C₄H₉ClO₂S (space group P2₁/c, No. 14) / r2SCAN+rVV10 / elastic constant (C44) 11.5 GPa / elastic constant (C55) 5.6 GPa / elastic constant (C66) 4.6 GPa / elastic constant (C15) -1.1 GPa / elastic constant (C25) -4.9 GPa / elastic constant (C35) -3.4 GPa
NaLiPuCl₅ (sodium lithium plutonium chloride) (space group C2/c, No. 15) / r2SCAN+rVV10 / sizes of spin moments (with spin-orbit coupling, Pu) 4.54 μB / net spin moment (with spin-orbit coupling) 4.86 μB per formula unit